DFT results

Within r2SCAN + SOC, CrMnCo2 (space group I4/mmm) is found to have a magneto-crystalline anisotropy energy density K_MCA of -1.14 MJ/m³ and a magnetocrystalline energy of -0.085 meV per magnetic atom.
Within r2SCAN with HSE06 band edges, the point defect O_i in CaBi2O4 (space group C2/c) (at the defect's most favorable μ limit) is found to have an E_f(q = +1, EF = E_VBM) of 0.55 eV.